We ran PBEsol + Landauer transport on Ru at the Σ3(111)[1-10] coherent twin boundary in fcc Ir (on Ir sites, solute coverage 5.21 atoms/nm²) (remark: the same calculation in r2SCAN missed its lab check on pure metals' clean boundaries; the solute hardly binds there; the solute's site lies off the boundary plane; may not be converged) and found that its added area-specific resistance vs. the undoped boundary is 0.036 fΩ m², its specific resistance is 0.132 fΩ m², its mean probability of electron backscattering at the interface is 20.2 % and its area-normalised Landauer conductance, G/A is 1.528 ×10¹⁵ S/m².